| Compound | Case | Functional | Remark | Result |
|---|---|---|---|---|
| the reaction RuO3* → RuO2* + O* on Ru(0001) precovered with 15.7 Si per nm² | 1.02 nm² cell | rev-vdW-DF2 | this method missed its lab check on clean surfaces' barriers; the barrier may be far too high, as the path may not begin at the reactant's lowest pose; the layer is metastable; only an estimate, as no saddle converged | reverse Ea relative to isolated adsorbed products 1.44 eV; transition-state energy referenced to the vapour-phase reactant -5.54 eV; difference in gas-referenced transition-state energy between the covered and clean surfaces (covered − clean) -0.96 eV |
| *CCO → *C2 + *O on Mo(110) predosed with oxygen to 10.7 atoms nm⁻² | surface cell area 1.12 nm² | optB88-vdW//rev-vdW-DF2 | the same calculation in rev-vdW-DF2 missed its lab check on clean surfaces' barriers; the layer rearranges into a higher form than its reference, and a lower one may exist; the layer has a lower arrangement that the search missed; the barrier may be too high, as the path starts above the reactants' lowest state | reverse Ea relative to isolated adsorbed products 2.14 eV |
| elementary step Si2H6* + Cl* ⟶ SiH3SiH2* + HCl* on Cl-precovered Rh(111) at 6.0 Cl per nm² | surface cell area 1.01 nm² | RPBE//rev-vdW-DF2 | a bond is so stretched that an adsorbate may be little more than its pieces; an adsorbed state may be short-lived; the path may rise further; only an estimate, as no saddle converged | reverse Ea relative to isolated adsorbed products 2.29 eV |
| H loss from HN(CH3)2* to form N(CH3)2* and H* on the Si-terminated (112) facet of tetragonal-phase MoSi2 already carrying 14.5 Si adatoms per nm² | surface cell area 1.24 nm² | rev-vdW-DF2 | this method missed its lab check on clean surfaces' barriers; the layer is metastable | reverse Ea relative to isolated adsorbed products 1.30 eV; transition-state energy referenced to the vapour-phase reactant -0.62 eV; difference in gas-referenced transition-state energy between the covered and clean surfaces (covered − clean) -0.19 eV |